- BaAgSi (P63/mmc): PET-OMAD-S (machine-learned potential) volume 27 Å³ per atom
- Cu2HfSe3 (P21/m, #11): MACE-MPA-0+D3(BJ) (machine-learned potential) volume 20 Å³ per atom